First-principles data

a (11-20)-oriented CdZnSeTe surface (R3m, #160) (15.3 Å thin film) was studied in DFT (r2SCAN), where its CBM depth below vacuum equals 4.14 eV.
Within DFT-PBE, a (11-20)-oriented GaAlB₂N₄ surface (P3m1, #156) (4.3 Å thin film) is found to have a CBM depth below vacuum of 3.45 eV.
a (100)-oriented Ga₂AlAs₃ surface (I-4m2, #119) (8.1 Å thin film) was studied in DFT-PBE, where its CBM depth below vacuum equals 3.98 eV.
Within PBE+D3(BJ), a sheet of NiBr₂ (R-3m, #166) (thickness of 2 layers) is found to have a CBM depth below vacuum of 5.22 eV.
a (111)-oriented pyrite-type MgTe₂ surface (Pa-3, #205) (12.3 Å thin film) was studied in PBE+D3(BJ), where its CBM depth below vacuum equals 4.84 eV.
Within DFT (r2SCAN), the (11-20) surface of GeSi3 (R3m) (7.8 Å film, hydrogen-capped) is found to have a CBM depth below vacuum of 3.40 eV.
Within DFT-PBE, a (111)-oriented TeS₃ surface (Im-3m, #229) (9.6 Å thin film) is found to have a CBM depth below vacuum of 5.33 eV.
Within DFT (r2SCAN), a (11-20)-oriented MgZnPI surface (P3m1, #156) (8.5 Å thin film) is found to have a CBM depth below vacuum of 3.73 eV.
Within DFT (r2SCAN), a (11-20)-oriented MgZnSSe surface (R3m, #160) (6.0 Å thin film) is found to have a CBM depth below vacuum of 3.16 eV.
Within DFT-PBE, a (0001)-oriented ilmenite-type MgSnO₃ surface (9.5 Å thin film) is found to have a CBM depth below vacuum of 3.19 eV.
Within DFT-PBE, a (010)-oriented Cu₃AlIn₂O₆ surface (C2/m, #12) (9.5 Å thin film) is found to have a CBM depth below vacuum of 3.71 eV.
a (11-20)-oriented Cd₅SeTe₄ surface (R3m, #160) (9.2 Å thin film) was studied in DFT-PBEsol, where its CBM depth below vacuum equals 4.14 eV.